Calculated properties

Formula, Space group, Functional, Result
Ba₂PtGa, "P2₁/m, #11", r2SCAN meta-GGA, mean Bader charge (Ba) 1.12 e; mean Bader charge (Pt) -1.62 e; mean Bader charge (Ga) -0.62 e
Rh₇Ga₃, "C2/m, #12", r2SCAN meta-GGA, mean Bader charge (Rh) -0.29 e; mean Bader charge (Ga) 0.67 e